Task: estimate the r²SCAN result for zircon-type CrLuO4(1 1 0) (7.4 Å film).
Answer: net spin moment 0.17 μ_B/atom

Task: estimate the vdW-DF-cx result for AlCaGaZn2(1 0 0) (space group Imm2) (10.2 Å film).
Answer: workfunction 3.58 eV

Task: estimate the r²SCAN+rVV10 result for a molybdenum-for-tungsten substitution (site 1 of 2) in S8SnVW2 (space group Cm) (1 in 4).
Answer: electronic density of states near the Fermi level (within about 0.4 eV) 0.429 states/eV per atom

Task: estimate the r²SCAN result for Al2CaPdSi (space group Fmm2).
Answer: lattice constant a 5.723 Å, b-axis lattice constant 5.728 Å, length of lattice vector c 11.28 Å, volumetric mass density 4.105 g cm⁻³, average nearest-neighbor distance 2.618 Å and mean separation ⟨d⟩ between silicon and its 5 closest neighbors 2.592 Å

Q: What does MACE-MPA-0+D3(BJ) (machine-learned potential) give for BeHgS2 (space group I-42d)?
A: The shear modulus (VRH average) is 31.46 GPa, the Young's modulus E in the Hill approximation is 83.36 GPa, the elastic modulus C11 is 110.4 GPa, the elastic modulus C12 is 68.73 GPa, the elastic modulus C13 is 67.56 GPa and the elastic modulus C33 is 91.15 GPa.

Task: estimate the BLYP result for a neutral lanthanum vacancy (next to 6 P) in ordered LaP0.8Sb0.2 (space group C2/m) (30-atom cell).
Answer: electronic density of states near the Fermi level (within about 0.4 eV) 0.551 states/eV per atom

Task: estimate the N12-SX result for Co substituting for Al in Al2O3 (space group Pbcn) (1 in 16).
Answer: calculated maximum gap around the Fermi energy 5.286 eV and calculated energy of the lowest unoccupied state relative to the highest occupied state 5.286 eV
Experimentally, undoped Al2O3 (phase not stated) has a band gap of 9.0 eV.

Task: estimate the r²SCAN+D3(BJ)-ATM result for a neutral zinc vacancy (site 1 of 6) in OZn (space group P3m1) (36-atom cell) (remark: doubtful: the moment doesn't fit the electron count, so bands are partly filled on this k-mesh).
Answer: total spin magnetic moment of the cell 1.377 μ_B and largest atomic spin magnetic moment 0.335 μ_B

Task: estimate the GGA-PBEsol result for Co4Ni3(1 1 0) (space group Immm) (4.0 Å film).
Answer: calculated VBM–CBM gap 0.00 eV

Task: estimate the r²SCAN result for the (010) surface of AuGaSe2 (space group Pna21) (8.5 Å film).
Answer: ionisation energy 5.92 eV

Q: What does GGA-PBEsol give for a neutral iron vacancy (next to 2 Fe, 2 Mn and 8 Ni) in Fe4Mn2Ni5Pd (space group P2/m) (24-atom cell)?
A: The electronic density of states near the Fermi level (within about 0.4 eV) is 1.137 states/eV per atom, the spin polarization near EF is -2.23 %, the total spin magnetic moment of the cell is 35.4 μ_B and the largest atomic spin magnetic moment is 3.233 μ_B.

Q: What does r²SCAN+rVV10 give for the (11-20) surface of FePd3 (space group R-3m) (6.8 Å film)?
A: The γ_surf is 2.15 J m⁻².

Task: estimate the GGA-PBEsol result for Ag7Al3 (space group Pmm2).
Answer: B0 110 GPa

Q: What does MS-PBEl give for PdTaZn2(1 1 0) (space group P4/mmm) (8.1 Å film)?
A: The electronic density of states near the Fermi level (within about 0.2 eV) is 0.613 states/eV per atom.

Q: What does LAK give for Ba2PdPt(0 1 0) (space group P21/m) (6.9 Å film)?
A: The ionisation energy is 2.72 eV.

Task: estimate the HSE12s result for TlMnCl3 (space group Pnma).
Answer: largest atomic spin magnetic moment 4.629 μ_B
In experiments on TlMnCl3 (phase not stated), the ordered moment is 4.7 μB (for Mn, 4.2 K, neutron diffraction).

Task: estimate the HSE result for a (10-11) film of Au4InGa2 (about 11 Å thick (on the ordered crystal's own axes), with Sn for the outermost Ga).
Answer: workfunction 4.52 eV

Q: What does r²SCAN give for Pt2Sc2Se7 (space group Fd-3m)?
A: The cell volume per atom is 22.3 Å^3/atom.

Q: What does MACE-MPA-0+D3(BJ) (machine-learned potential) give for ordered W0.2Mo0.8S0.8Se1.2 (space group Cm) (remark: without LO-TO splitting)?
A: The highest Γ-point phonon frequency is 413 cm^-1.

Task: estimate the BEEF-vdW result for a neutral titanium vacancy (next to 2 Cu, 4 Mo and 8 Ti) in Cu2MoTi5 (space group I4/mmm) (32-atom cell, from the pure elements) (remark: doubtful: it includes the strain energy of another functional's geometry).
Answer: E_form 1.33 eV

Task: estimate the GGA-PBEsol result for Pt5WZn4(1 0 1) (space group P4/mmm) (11.0 Å film).
Answer: average nearest-neighbor distance 2.599 Å, film thickness measured between the outermost atomic centers 10.73 Å and separation of the closest pair of atoms 2.558 Å

Task: estimate the HSE result for BaNb4O15Sr4 (space group P3m1).
Answer: calculated VBM–CBM gap 4.20 eV

Q: What does rev-vdW-DF2 give for neutral tin on the sulfur site (next to 1 Pt and 2 Sn) in PtS8Sn3 (space group R-3m) (24-atom cell, from the pure elements)?
A: The E_form is 1.09 eV.

Task: estimate the GGA-PBEsol result for As2LaMg2 (space group P-3m1).
Answer: elastic modulus C33 105.3 GPa, elastic modulus C44 51.17 GPa, Poisson's ratio νH in the Hill approximation 0.254, polycrystalline P-wave velocity 4.970 km/s, polycrystalline transverse sound velocity 2.856 km/s and θD from elastic constants 329.4 K

Q: What does WC give for a neutral Cu-on-Pd antisite (site 2 of 4) in Pd9CuIn2 (space group P4/mmm) (24-atom cell, from the pure elements) (remark: doubtful: it includes the strain energy of another functional's geometry)?
A: The E_form is 0.30 eV.

Task: estimate the LDA+U result for a manganese-for-niobium substitution in T-NbO4Y (1 in 10).
Answer: total spin magnetic moment of the cell 2.003 μ_B and largest atomic spin magnetic moment 1.856 μ_B

Q: What does r²SCAN+D3(BJ) give for In3SeF7 (space group P3m1)?
A: The E_f is -2.36 eV atom⁻¹.

Task: estimate the r²SCAN result for NiCu3 (space group R-3m).
Answer: electronic density of states near the Fermi level (within about 0.4 eV) 0.654 states/eV per atom, shear modulus (VRH average) 60.60 GPa, Young's modulus E in the Hill approximation 163.4 GPa, elastic modulus C11 287.3 GPa, elastic modulus C12 135.6 GPa and elastic modulus C13 116.9 GPa

Q: What does PET-OMat-S+D3(BJ) (machine-learned potential) give for Bi4S2Sb2Te7 (space group P1) (remark: without LO-TO splitting)?
A: The highest Γ-point phonon frequency is 219 cm^-1.

Task: estimate the mBEEF result for a fluorine-for-oxygen substitution (next to 1 Nb) in MoNbO5 (space group P4/nmm) (1 in 20).
Answer: electronic density of states near the Fermi level (within about 0.4 eV) 0.359 states/eV per atom

Task: estimate the v2-sregTM result for C2Nb2V (space group C2/m).
Answer: electronic density of states near the Fermi level (within about 0.2 eV) 0.437 states/eV per atom

Q: What does BEEF-vdW give for In substituting for Cd (site 1 of 6) in Cd6ZnS2Se5 (space group R3m) (1 in 24) (remark: doubtful: it includes the strain energy of another functional's geometry)?
A: The ΔE_sub is 0.57 eV.